DFT results

[HSE06 on r²SCAN geometries] amorphous indium-zinc oxide (2:1 In:Zn), O atom (bonded to 3 In and 1 Zn; 2.68 Å from the defect) at an O vacancy (charge +2; the missing O was bonded to 4 In; nearest metals In at 2.4 Å, In at 2.5 Å, In at 2.5 Å, In at 2.7 Å and Zn at 3.5 Å) (remark: such values missed their lab check; a learned potential made the glass): quadrupole coupling C_Q of ¹⁷O = 3.72 MHz
[HSE06 on r²SCAN geometries] amorphous InGaZnO_x (In/Ga/Zn molar ratio 3/2/1), O atom (bonded to 2 In, 1 Ga and 1 Zn at 1.98 to 2.11 Å), quenched sample no. 8, free of defects (remark: such values missed their lab check; a learned potential made the glass): quadrupole coupling C_Q of ¹⁷O = 4.47 MHz
[r2SCAN meta-GGA] amorphous InGaZnO_x (In/Ga/Zn molar ratio 1/3/6), O atom (bonded to 2 Ga and 2 Zn at 1.87 to 2.13 Å), quenched sample no. 6, free of defects (remark: such values missed their lab check; a learned potential made the glass): quadrupole coupling C_Q of ¹⁷O = 4.50 MHz, field-gradient asymmetry η = 0.65
[HSE06 on r²SCAN geometries] amorphous InGaZnO_x (In/Ga/Zn molar ratio 1/3/2), O atom (bonded to 1 In, 1 Ga and 2 Zn at 1.86 to 2.24 Å), quenched sample no. 6, free of defects (remark: such values missed their lab check; a learned potential made the glass): quadrupole coupling C_Q of ¹⁷O = 2.36 MHz
[HSE06 on r²SCAN geometries] amorphous indium-zinc oxide (1:2 In:Zn), O atom (bonded to 1 In and 3 Zn; 2.25 Å from the defect) at interstitial H (charge +1; as a hydroxyl; nearest metals Zn at 2.5 Å, Zn at 2.6 Å, Zn at 2.6 Å, Zn at 2.7 Å and Zn at 2.9 Å) (remark: such values missed their lab check; a learned potential made the glass; the sign means little, as η is near 1): quadrupole coupling C_Q of ¹⁷O = 2.29 MHz
[r2SCAN meta-GGA] amorphous indium-zinc oxide (1:5 In:Zn), O atom (bonded to 2 In and 2 Zn; 2.90 Å from the defect) at an O vacancy holding one H (charge -1; as H on metal; the missing O was bonded to 4 Zn; nearest metals Zn at 1.9 Å, Zn at 1.9 Å, Zn at 2.0 Å, Zn at 2.5 Å and In at 3.0 Å) (remark: such values missed their lab check; a learned potential made the glass; it may ionize in a larger cell; metals trap two of the electrons, and in HSE06 such forms are almost never as stable as charge +1; the sign means little, as η is near 1): quadrupole coupling C_Q of ¹⁷O = -2.32 MHz, field-gradient asymmetry η = 1
[r2SCAN meta-GGA] amorphous Ga-Zn oxide (Ga:Zn = 2:1), O atom (bonded to 2 Ga and 1 Zn; 2.98 Å from the defect) at an O vacancy holding one H (charge +1; as H on metal; the missing O was bonded to 3 Ga; nearest metals Ga at 1.7 Å, Ga at 2.1 Å, Ga at 3.0 Å, Ga at 3.0 Å and Zn at 3.1 Å) (remark: such values missed their lab check; a learned potential made the glass): quadrupole coupling C_Q of ¹⁷O = 4.01 MHz, field-gradient asymmetry η = 0.63
[r2SCAN meta-GGA] amorphous gallium-zinc oxide (1:2 Ga:Zn), O atom (bonded to 2 Ga and 1 Zn; 2.73 Å from the defect) at interstitial H (charge -1; as H on metal; nearest metals Zn at 1.6 Å, Zn at 2.0 Å, Zn at 2.4 Å, Ga at 2.5 Å and Ga at 2.9 Å) (remark: such values missed their lab check; a learned potential made the glass; usually not the lowest form at this charge; includes a lasting rearrangement of the glass): quadrupole coupling C_Q of ¹⁷O = 4.76 MHz, field-gradient asymmetry η = 0.33
[r2SCAN meta-GGA] amorphous Ga₂O₃, O atom (bonded to 3 Ga at 1.89 to 1.97 Å), quenched sample no. 7, free of defects (remark: such values missed their lab check; a learned potential made the glass): quadrupole coupling C_Q of ¹⁷O = -5.92 MHz, field-gradient asymmetry η = 0.78
[LAK on r²SCAN geometries] amorphous InGaZnO_x (In/Ga/Zn molar ratio 2/1/3), O atom (bonded to 3 In and 1 Zn; 3.59 Å from the defect) at interstitial H (charge -1; as a hydroxyl; nearest metals Zn at 2.5 Å, In at 2.7 Å, Zn at 2.7 Å, Zn at 2.8 Å and In at 3.1 Å) (remark: such values missed their lab check; a learned potential made the glass; metals trap two of the electrons, and in HSE06 such forms are almost never as stable as charge +1; includes a lasting rearrangement of the glass): quadrupole coupling C_Q of ¹⁷O = 2.03 MHz
[HSE06 on r²SCAN geometries] amorphous indium-gallium oxide (1:5 In:Ga), O atom (bonded to 3 Ga at 1.86 to 2.13 Å), quenched sample no. 3, free of defects (remark: such values missed their lab check; a learned potential made the glass): quadrupole coupling C_Q of ¹⁷O = 5.89 MHz
[r2SCAN meta-GGA] amorphous In-Ga-Zn oxide (In:Ga:Zn = 1:4:1), O atom (bonded to 1 In and 2 Ga at 1.81 to 2.18 Å), defect-free, quenched sample 6 (remark: such values missed their lab check; a learned potential made the glass): quadrupole coupling C_Q of ¹⁷O = 5.43 MHz, field-gradient asymmetry η = 0.74
[HSE06 on r²SCAN geometries] amorphous In-Ga oxide (In:Ga = 1:2), O atom (bonded to 1 In and 2 Ga; 3.05 Å from the defect) at an O vacancy (charge 0; the missing O was bonded to 3 Ga; nearest metals Ga at 1.6 Å, Ga at 2.0 Å, Ga at 2.1 Å, In at 3.3 Å and Ga at 3.4 Å) (remark: such values missed their lab check; a learned potential made the glass; includes a lasting rearrangement of the glass): quadrupole coupling C_Q of ¹⁷O = 5.59 MHz
[HSE06 on r²SCAN geometries] amorphous In-Ga-Zn oxide (In:Ga:Zn = 1:2:1), O atom (bonded to 3 Ga; 2.48 Å from the defect) at an O vacancy holding one H (charge -1; as H on metal; the missing O was bonded to 1 In, 1 Ga and 1 Zn; nearest metals Ga at 1.8 Å, Zn at 2.1 Å, In at 2.6 Å, Zn at 3.0 Å and Ga at 3.2 Å) (remark: such values missed their lab check; a learned potential made the glass; it may ionize in a larger cell; metals trap two of the electrons, and in HSE06 such forms are almost never as stable as charge +1): quadrupole coupling C_Q of ¹⁷O = 6.05 MHz
[HSE06 on r²SCAN geometries] amorphous InGaZnO_x (In/Ga/Zn molar ratio 10/1/1), O atom (bonded to 3 In and 1 Zn at 2.10 to 2.20 Å), quenched sample no. 7, free of defects (remark: such values missed their lab check; a learned potential made the glass): quadrupole coupling C_Q of ¹⁷O = 3.30 MHz
[r2SCAN meta-GGA] amorphous indium-gallium oxide (1:1 In:Ga), O atom (bonded to 2 In and 1 Ga at 1.88 to 2.18 Å), quenched sample no. 6, free of defects (remark: such values missed their lab check; a learned potential made the glass): quadrupole coupling C_Q of ¹⁷O = 2.73 MHz, field-gradient asymmetry η = 0.51
[r2SCAN meta-GGA] amorphous gallium-zinc oxide (1:5 Ga:Zn), O atom (bonded to 1 Ga and 3 Zn; 3.51 Å from the defect) at an O vacancy holding two H (charge 0; as two H on metals; the missing O was bonded to 1 Ga and 3 Zn; nearest metals Ga at 1.6 Å, Zn at 2.1 Å, Zn at 2.2 Å, Zn at 3.0 Å and Zn at 3.5 Å) (remark: such values missed their lab check; a learned potential made the glass; includes a lasting rearrangement of the glass): quadrupole coupling C_Q of ¹⁷O = 2.19 MHz, field-gradient asymmetry η = 0.35
[HSE06 on r²SCAN geometries] amorphous indium-gallium oxide (2:1 In:Ga), O atom (bonded to 3 In and 1 Ga at 1.93 to 2.25 Å), quenched sample no. 4, free of defects (remark: such values missed their lab check; a learned potential made the glass): quadrupole coupling C_Q of ¹⁷O = 2.33 MHz
[HSE06 on r²SCAN geometries] amorphous InGaZnO_x (In/Ga/Zn molar ratio 1/1/4), O atom (bonded to 3 Zn; 3.32 Å from the defect) at interstitial H (charge +1; as a hydroxyl; nearest metals Zn at 2.3 Å, Ga at 2.6 Å, Ga at 2.7 Å, In at 2.9 Å and Zn at 2.9 Å) (remark: such values missed their lab check; a learned potential made the glass): quadrupole coupling C_Q of ¹⁷O = 3.56 MHz
[HSE06 on r²SCAN geometries] amorphous InGaZnO₄, O atom (bonded to 1 In, 1 Ga and 1 Zn; 2.53 Å from the defect) at an O vacancy holding one H (charge -1; as H on metal; the missing O was bonded to 1 In and 2 Ga; nearest metals Ga at 1.7 Å, Ga at 1.8 Å, In at 2.4 Å, Zn at 2.8 Å and Zn at 3.2 Å) (remark: such values missed their lab check; a learned potential made the glass; metals trap two of the electrons, and in HSE06 such forms are almost never as stable as charge +1): quadrupole coupling C_Q of ¹⁷O = 5.25 MHz
[HSE06 on r²SCAN geometries] amorphous indium-zinc oxide (5:1 In:Zn), O atom (bonded to 4 In; 3.14 Å from the defect) at interstitial H (charge +1; as a hydroxyl; nearest metals Zn at 2.4 Å, In at 2.6 Å, Zn at 2.7 Å, In at 2.7 Å and In at 2.8 Å) (remark: such values missed their lab check; a learned potential made the glass): quadrupole coupling C_Q of ¹⁷O = 3.59 MHz
[LAK on r²SCAN geometries] amorphous In-Ga-Zn oxide (In:Ga:Zn = 5:1:3), O atom (bonded to 2 In and 2 Zn; 3.20 Å from the defect) at interstitial H (charge -1; as a hydroxyl; nearest metals Zn at 2.6 Å, Zn at 2.6 Å, In at 2.6 Å, In at 2.6 Å and Ga at 2.7 Å) (remark: such values missed their lab check; a learned potential made the glass; metals trap two of the electrons, and in HSE06 such forms are almost never as stable as charge +1; includes a lasting rearrangement of the glass): quadrupole coupling C_Q of ¹⁷O = -0.42 MHz
[r2SCAN meta-GGA] amorphous Ga-Zn oxide (Ga:Zn = 5:1), O atom (bonded to 2 Ga and 1 Zn; 3.00 Å from the defect) at interstitial H (charge +1; as a hydroxyl; nearest metals Ga at 2.3 Å, Zn at 2.3 Å, Ga at 2.6 Å, Ga at 2.7 Å and Ga at 2.8 Å) (remark: such values missed their lab check; a learned potential made the glass; includes a lasting rearrangement of the glass): quadrupole coupling C_Q of ¹⁷O = 5.57 MHz, field-gradient asymmetry η = 0.47
[HSE06 on r²SCAN geometries] amorphous InGaZnO_x (In/Ga/Zn molar ratio 1/1/2), O atom (bonded to 2 In and 2 Zn; 2.64 Å from the defect) at an O vacancy holding one H (charge +1; as H on metal; the missing O was bonded to 1 In, 1 Ga and 2 Zn; nearest metals Ga at 1.8 Å, Zn at 2.2 Å, In at 2.5 Å, Zn at 2.9 Å and Ga at 3.2 Å) (remark: such values missed their lab check; a learned potential made the glass): quadrupole coupling C_Q of ¹⁷O = -2.68 MHz
[HSE06 on r²SCAN geometries] amorphous gallium-zinc oxide (1:1 Ga:Zn), O atom (bonded to 3 Ga; 2.21 Å from the defect) at an O vacancy holding one H (charge +1; as H on metal; the missing O was bonded to 2 Ga and 1 Zn; nearest metals Ga at 1.5 Å, Ga at 2.1 Å, Zn at 2.3 Å, Ga at 3.3 Å and Ga at 3.4 Å) (remark: such values missed their lab check; a learned potential made the glass): quadrupole coupling C_Q of ¹⁷O = 6.52 MHz
[HSE06 on r²SCAN geometries] amorphous In-Ga-Zn oxide (In:Ga:Zn = 4:1:1), O atom (bonded to 2 In and 1 Ga; 1.58 Å from the defect) at interstitial H (charge -1; as a hydroxyl; nearest metals Ga at 2.5 Å, Ga at 2.5 Å, In at 2.6 Å, In at 2.7 Å and In at 2.8 Å) (remark: such values missed their lab check; a learned potential made the glass; the structure isn't a minimum in HSE06; metals trap two of the electrons, and in HSE06 such forms are almost never as stable as charge +1): quadrupole coupling C_Q of ¹⁷O = -4.24 MHz
[HSE06 on r²SCAN geometries] amorphous In-Ga-Zn oxide (In:Ga:Zn = 2:1:1), O atom (bonded to 3 In and 1 Ga at 1.89 to 2.62 Å), defect-free, quenched sample 8 (remark: such values missed their lab check; a learned potential made the glass; the sign means little, as η is near 1): quadrupole coupling C_Q of ¹⁷O = -4.04 MHz
[LAK on r²SCAN geometries] amorphous In-Ga-Zn oxide (In:Ga:Zn = 5:1:6), O atom (bonded to 4 Zn; 2.62 Å from the defect) at interstitial H (charge -1; as H on metal; nearest metals Zn at 1.7 Å, In at 1.9 Å, Zn at 2.2 Å, Zn at 3.3 Å and Zn at 3.3 Å) (remark: such values missed their lab check; a learned potential made the glass; usually not the lowest form at this charge): quadrupole coupling C_Q of ¹⁷O = 1.01 MHz
[r2SCAN meta-GGA] amorphous InGaZnO_x (In/Ga/Zn molar ratio 2/1/2), O atom (bonded to 2 In and 1 Zn; 2.71 Å from the defect) at an O vacancy (charge 0; the missing O was bonded to 3 In and 1 Zn; nearest metals In at 1.7 Å, Zn at 1.8 Å, In at 2.1 Å, In at 2.6 Å and Zn at 3.5 Å) (remark: such values missed their lab check; a learned potential made the glass): quadrupole coupling C_Q of ¹⁷O = 5.66 MHz, field-gradient asymmetry η = 0.79